Simulation summary

WTeO₆ [P2₁] by PBE => formation energy -1.42 eV atom⁻¹
TiO2 [P6222] by MACE-MPA-0 (machine-learned potential) => formation energy -3.17 eV atom⁻¹ [expt.: TiO2 (phase not stated): formation enthalpy -3.261 eV/atom (298 K)]
HfSeS [Cm] by revPBE (remark: doubtful: it includes the strain energy of another functional's geometry) => formation energy -1.38 eV atom⁻¹
InIr₃CoFe₃ [Pmmm] by PBEsol => formation energy 0.11 eV atom⁻¹
GaPd₂Sb [Pmn2₁] by revPBE (remark: doubtful: it includes the strain energy of another functional's geometry) => formation energy -0.40 eV atom⁻¹
Al3Ga3Sb2As4 [P3m1] by r²SCAN+D3(BJ) (remark: doubtful: it includes the strain energy of another functional's geometry) => formation energy -0.38 eV atom⁻¹
SnPtS [P2₁3] by MACE-MPA-0+D3(BJ) (machine-learned potential) => formation energy -0.61 eV atom⁻¹
Zn₃CdMg₂O₆ [Cm] by PBE => formation energy -1.76 eV atom⁻¹
Cu₃Co₄ [P3m1] by MACE-MPA-0 (machine-learned potential) => formation energy 0.07 eV atom⁻¹
KNaBiNbO6 [F-43m] by revTPSS => formation energy -1.71 eV atom⁻¹
Cs₃OCl [P6₃/mmc] by PBE => formation energy -1.39 eV atom⁻¹
Al₃Ga₂Sb₅ [Imm2] by SCAN (remark: doubtful: it includes the strain energy of another functional's geometry) => formation energy -0.18 eV atom⁻¹
Hf₅Sr [P2/m] by PBEsol => formation energy 0.36 eV atom⁻¹
HgMnRb₂F₆ [Fm-3m] by PBE => formation energy -2.34 eV atom⁻¹
CuPt [R-3m] by PBE (remark: doubtful: it includes the strain energy of another functional's geometry) => formation energy -0.03 eV atom⁻¹
GeSb₂SeTe₃ [R3m], nanosheet, 1L by rev-vdW-DF2 => formation energy -0.11 eV atom⁻¹